First-principles data

| compound | space group | case | method | remark | result |
|---|---|---|---|---|---|
| gas-phase dissociative ionization e⁻ + SnH3Ph → SnH2Ph + H⁺ + 2 e⁻ | - | - | B2GP-PLYP-D3(BJ)//ωB97X-D3(BJ) | not checked against measurements | 0 K thermochemical limit for the reaction 16.68 eV |
| oxygen vacancy near the a-ZrO₂/a-Al₂O₃ interface | - | 4.1 Å into the amorphous ZrO2 from interface 2, at a site bonded to 3 Zr | HISS | one site in one model; the glass itself may hold the carrier; not converged with the cell's size; a lower structure may be missing; the same calculation in HSE06 missed its lab check | thermodynamic transition level ε(+2/0) relative to the valence band maximum of amorphous ZrO₂ 5.01 eV |
| gas-phase reaction Si(OiPr)4 → Si(OH)(OiPr)3 + propene | - | - | ωB97M(2)//PBE0-D3(BJ) | not checked against measurements | ΔH‡ (298 K), one step 251.8 kJ/mol |
| W_4 on the α-cristobalite SiO₂(101) surface, surface F concentration 4.9 nm⁻² | - | lowest form found, unreacted with the surface | r²SCAN+rVV10 | this method missed its lab check; a much lower form may have been missed; rests on an intact structure that is metastable against reacting with the surface | energy per atom to break the cluster up completely into isolated adatoms on the surface 3.47 eV; energy required to detach a single atom from the cluster onto the bare surface as an isolated adatom 5.00 eV; energy per atom above the bulk-metal reference 4.62 eV; Eb = (E_slab + n E_atom − E_cluster/slab)/n 3.73 eV; fragmentation energy into adsorbed clusters of 2 and 2 atoms 5.26 eV |
| clean (0001) surface of cobalt | - | reaction butanal → C4H7O* + H* (by C-H scission), 0.84 nm² cell, gas at 10 Pa | transition-state theory on rev-vdW-DF2//r²SCAN+rVV10 | this method missed its lab check on sticking probabilities | Arrhenius activation energy of the surface reaction starting from the adsorbed state at 250 °C 0.03 eV; log k (base 10, k in s⁻¹) for the surface reaction from the adsorbed state at 250 °C 12.7; common logarithm of the rate coefficient for the reverse process (per second) at 250 °C 8.3; base-10 logarithm of the reactive sticking coefficient, 250 °C 0.0 |
| gas-phase ion-pair dissociation e⁻ + AlH₃(CO) → AlH₂(CO)⁺ + H⁻ + e⁻ | - | - | B2GP-PLYP-D3(BJ)//ωB97X-D3(BJ) | not checked against measurements | 0 K thermochemical limit for the reaction 9.48 eV |
| Cu_6/CoSi₂(111) (bare, Si-Co-Si-terminated) | - | lowest form found, unreacted with the surface | r²SCAN+rVV10 | this method missed its lab check; a larger cell may hold a lower, longer shape | energy required to detach a single atom from the cluster onto the bare surface as an isolated adatom -0.45 eV |
| gas-phase reaction SiEt4 → SiHEt3 + C2H4 | - | - | PBE0-D3(BJ) | not checked against measurements | 298 K reaction enthalpy 142.9 kJ/mol; ΔrS(298 K, 1 bar) 169 J/(mol K) |
| perovskite modification of SrTiO₃ | - | (001) film at -1% biaxial strain, space group I4cm | DFT (PBEsol) | not checked against measurements | elastic strain energy relative to the stress-free state 5.3 meV per formula unit; average biaxial stress (+ tensile, − compressive) -2.0 GPa |
| Pca2₁ ZrO₂ with Ca on 3.12% and Ta on 6.25% of the cation sites | - | stress-free, one quasi-random Zr29Ta2CaO64 cell, single domain, axis 1 the long one and 3 along the polarization as counted from fluorite | DFT (r2SCAN) | not checked against measurements | stiffness coefficient C11 340 GPa; stiffness coefficient C22 378 GPa; stiffness coefficient C33 371 GPa; stiffness coefficient C23 123 GPa; stiffness coefficient C13 98 GPa; stiffness coefficient C12 130 GPa |
| CH3C(CH2)CH3 adsorbed on W(110) | - | - | RPBE//rev-vdW-DF2 | the same calculation in rev-vdW-DF2 missed its lab check | adsorption energy E_ads (negative = bound) -0.50 eV; energy of formation from CH₄(g) and H₂(g) 3.18 eV |
| (100)-(2×1) Si₀.₅Ge₀.₅ with one Cl on each dimer atom | - | etch step (*Si)2GeCl2 + Cl(g) → (*Si)GeCl3 + *Si• (Cl• breaking the Ge-Si back bond, from the Ge side; once the site has reacted with 1 Cl2), at a site where one Ge atom starts bonded to Cl at 2.14, Cl at 2.24, Si at 2.37, Si at 2.46 Å, 1.22 nm² cell | HSE06-D3(BJ)//r²SCAN+rVV10 | this method missed its lab check on barriers; includes the strain of a crowded layer; its electronic state is in doubt; one random arrangement of the alloy; semilocal DFT tends to lower or remove radicals' barriers; the etchant has already bound at the start; the path was followed in a higher electronic state; the saddle may be that of another motion | forward activation energy, relative to the initial state (IS) 0.12 eV |
| loss of the cyclic CH₂CH₂CHCHCH₂CHCHCH ligand from adsorbed Rh(cyclo-CH₂CH₂CHCHCH₂CHCHCH) to the Rh(211) surface, leaving Rh* | - | - | rev-vdW-DF2 | the barrier may be too low, as DFT didn't follow the whole path; DFT didn't follow the whole path | transition-state Rh–C bond length for the bond being broken 2.87 angstrom; magnitude of the imaginary frequency at the transition state in the rigid-slab approximation 46 cm-1; net charge on the adsorbate at the saddle point (Bader partitioning) -0.10 e; ΔZPE‡ (forward) 0.00 eV |
| Ni | Fm-3m | adsorbed atomic O on the (111) surface, unreconstructed, with the A step (close-packed, with a square microfacet), on the vicinal (557) surface with terraces 12.0 Å wide, one O per 7.3 Å of step, with O at the step, bonded to 1 Ni of the step's edge | DFT (PBEsol) | - | height relative to the unrelaxed step edge 1.39 angstrom; lateral position relative to the bulk-terminated step edge (lower-terrace side positive) 0.78 angstrom; nearest O–Ni separation 1.63 angstrom |
| amorphous In-Ga-Zn oxide (In:Ga:Zn = 1:2:1) | - | Zn atom (bonded to 4 O at 1.90 to 2.08 Å), defect-free, quenched sample 1 | DFT (r2SCAN) | such values missed their lab check; a learned potential made the glass | nuclear quadrupole coupling constant C_Q of ⁶⁷Zn -21.7 MHz; EFG tensor asymmetry 0.43 |
| a free-standing (01-12) film of 10 cation layers cut from α (corundum, R-3c) Al2O3 | - | indexed on a 4.8 × 4.8 × 13.0 Å cell, bare | r²SCAN+rVV10 | not checked against measurements | mean cation–O bond length for 3-coordinate O at the surface 1.84 angstrom; ⟨q_Bader⟩ of surface O_3c -1.65 e; mean cation–O bond length for 4-coordinate O at the surface 1.93 angstrom; ⟨q_Bader⟩ of surface O_4c -1.68 e |
| C₂H₂* dissociation to CHC* + H* at the (101̄5) surface of ruthenium | - | - | optB88-vdW//rev-vdW-DF2 | not checked against measurements | ΔE_rxn (species adsorbed separately) -0.54 eV |
| Si | - | F-F pair (Fᵢ–Fᵢ), charge 0, C2h symmetry, local vibrational mode: the 2nd highest of 2 found about its light atoms, shared by the defect's F and F | HSE06 at r²SCAN's lattice | further local modes may be missing | harmonic vibrational frequency (64-site supercell, single k-point) 576 cm-1 |
| hydroxylated m-HfO₂(1̄11) with terminal and bridging OH coverages of 2.3 and 2.3 nm⁻² | - | N atom (in C7H12HfNO; bonded to 2 C and Hf, and to Hf of the surface) of the adsorbed product of the step O-Hf(C5H5)(NMe2)2* + H2O → O-Hf(C5H5)(NMe2)(OH)* + HNMe2 (earlier: HfCp(NMe2)3 binds at O-H and loses NMe2 as HNMe2), coverage 0.76 per nm² | r²SCAN+rVV10 | the product may have lower forms | minimum bond distance r_min(N–C) 1.47 angstrom; longest N–C bond 1.48 angstrom; d_N-Hf 2.19 angstrom; adsorbate–substrate bond distance d(N–Hf) 2.42 angstrom; z coordinate relative to the highest non-hydrogen atom of the slab without adsorbate 0.7 angstrom |
| SiC | F4̄3m, No. 216 | Si-site Ti at the (111) ISF, charge 0 | r²SCAN (VASP) | not checked against measurements | ΔE_seg (site adjacent to the fault plane, nearest position, negative = segregation favored) -0.096 eV; ΔE_seg (most favorable site near the fault, negative = segregation favored) -0.100 eV; change in the fault energy per 1% of sites (of the Si sites, estimated for a dilute random solution) -2.9 mJ/m² |
| gas-phase ion-pair dissociation e⁻ + RhCl(NH₂) → Rh(NH₂)⁺ + Cl⁻ + e⁻ | - | - | CCSD(T)//ωB97X-D3(BJ) | not checked against measurements; a ground state's spin is unsure | 0 K thermochemical limit for the reaction 7.48 eV |
| gaseous GeH2I | - | name: iodogermyl radical | ωB97X-D3(BJ) | - | distance from central Ge to ligand H 1.541 angstrom; R_Ge–I 2.483 angstrom; bond angle ∠(H–Ge–H) 111 °; angle subtended at Ge by H and I 108 ° |
| gas-phase reaction Si(OMe)3(OiPr) → SiH(OMe)3 + Me2CO | - | - | PBE0-D3(BJ) | not checked against measurements | 298 K reaction enthalpy 171.3 kJ/mol; ΔrS(298 K, 1 bar) 193 J/(mol K) |
| a (100) superlattice of rutile TiO2 and ZrO2 | - | 3 and 3 cation planes in turn, stress-free, space group P2, the ideal rutile cell's axes | r²SCAN+rVV10 | not checked against measurements; undoped rutile TiO2 comes out much too soft | mean polar off-centring of titanium along the a axis 0.000 angstrom; mean Ti polar displacement along the b axis 0.000 angstrom; polar displacement parallel to c averaged over titanium sites 0.223 angstrom |